- (101) defect stannite zinc indium selenide surface (I$\bar{4}$2m, No. 121), slab thickness = 5.2 Å: DFT (PBE) surface energy 0.29 J/m²
- (11$\bar{2}$0) Cd$_{2}$ZnS$_{2}$Se surface (P3m1, No. 156), slab thickness = 8.3 Å: PET-MAD-S 1.6+D3(BJ) (machine-learned potential) surface energy 0.56 J/m²
- (11$\bar{2}$0) GeSi$_{3}$C$_{3}$Sn surface (P3m1, No. 156), slab thickness = 8.3 Å: r²SCAN+SOC (remark: doubtful: it includes the strain energy of another functional's geometry) surface energy 0.88 J/m²
- (010) WTa$_{2}$ surface (Fmmm, No. 69), slab thickness = 4.6 Å: PET-OMAD-S (machine-learned potential) surface energy 2.78 J/m²
- (100) MgMnGe surface (P4/nmm, No. 129), slab thickness = 9.7 Å: r2SCAN meta-GGA (remark: doubtful: it includes the strain energy of another functional's geometry) surface energy 1.19 J/m²
- (11$\bar{2}$0) γ-molybdenum monocarbide surface (P$\bar{6}$m2, No. 187), slab thickness = 4.3 Å: PET-OMat-S (machine-learned potential) surface energy 3.45 J/m²
- (010) MgZnO$_{2}$ surface (Cm, No. 8), slab thickness = 5.0 Å: DFT (PBE) surface energy 1.15 J/m²
- (001) CrB-type tantalum monoboride surface, slab thickness = 9.4 Å: WC (remark: doubtful: it includes the strain energy of another functional's geometry) surface energy 3.75 J/m²